First-principles data

At the PBEsol level, ordered KI₁.₅Br₀.₅ (space group C2/m) shows a ρ of 3.004 g cm⁻³, an average nearest-neighbor distance ⟨dNN⟩ of 3.110 Å, a lattice parameter along the a axis of 9.525 Å, a length of lattice vector b of 5.200 Å, a c-axis lattice parameter of 12.76 Å and a conventional-cell β of 109.4 °.